Computed values

GFN1-xTB (tight binding) run on B8P6SbAs (space group Amm2), -2.4% uniaxial strain along [001] finished: directionally averaged hole effective mass (harmonic mean) = 0.224 m_e, strain energy per atom = 5.445 meV per atom, stress along the uniaxial loading direction (positive for tension) = -5.697 GPa
PBEsol run on CaP4 (space group #14) (remark: doubtful: the gap is so narrow that the bands may be inverted) finished: directionally averaged hole effective mass (harmonic mean) = 0.535 m_e
r2SCAN run on caesium hexafluoroaluminate (space group #139) (remark: doubtful) finished: directionally averaged hole effective mass (harmonic mean) = 3.954 m_e
PBEsol run on Y3Lu3Ta2O14 (space group C2), +1.2% shear strain between [010] and [001] finished: directionally averaged hole effective mass (harmonic mean) = 1.771 m_e, strain energy per atom = 0.562 meV per atom, shear component of the stress tensor = 1.159 GPa
r2SCAN run on AgCuF2Pb2S2 (space group #115) finished: directionally averaged hole effective mass (harmonic mean) = 0.940 m_e, 50th-percentile optical transition energy = 4.869 eV
r2SCAN run on Hg3S4Sn (space group #215), +1% (001) biaxial strain (remark: doubtful) finished: directionally averaged hole effective mass (harmonic mean) = 0.992 m_e
PBEsol run on NO3Sr2Ta (space group #71) finished: directionally averaged hole effective mass (harmonic mean) = 0.338 m_e
PBEsol run on ordered RbSbS0.5Se1.5 (space group #1) finished: directionally averaged hole effective mass (harmonic mean) = 2.218 m_e, G_VRH = 6.33 GPa, polycrystalline Young's modulus (Hill) = 16.50 GPa, νH = 0.303, longitudinal sound velocity vl (polycrystalline) = 2.341 km s⁻¹
r2SCAN run on Al3As3Ga3PSb2 (space group #8) finished: directionally averaged hole effective mass (harmonic mean) = 0.193 m_e
r2SCAN run on pre-perovskite PbTiO3 (space group I4/m), at 15 GPa finished: directionally averaged hole effective mass (harmonic mean) = 0.858 m_e
rVV10 run on C5H10N2O5 (space group #15), under 1.5 GPa (remark: doubtful) finished: directionally averaged hole effective mass (harmonic mean) = 8.145 m_e
SCAN run on BaHgKSb (space group #215) finished: directionally averaged hole effective mass (harmonic mean) = 0.279 m_e
r2SCAN run on La3Ga5SnO14 (space group P321), -3% biaxial strain in the (0001) plane (remark: doubtful) finished: directionally averaged hole effective mass (harmonic mean) = 3.628 m_e
OFR2 run on elemental sulfur (space group #154) finished: directionally averaged hole effective mass (harmonic mean) = 1.806 m_e
rVV10 run on C7H8O2Te (space group #2), under 1 GPa finished: directionally averaged hole effective mass (harmonic mean) = 1.766 m_e
rev-vdW-DF2 run on ordered MoSSe0.5Te0.5 (space group #156), -3% (0001) biaxial strain finished: directionally averaged hole effective mass (harmonic mean) = 1.703 m_e, strain energy per atom = 27.61 meV per atom, avg. in-plane stress (+ = tension) = -7.549 GPa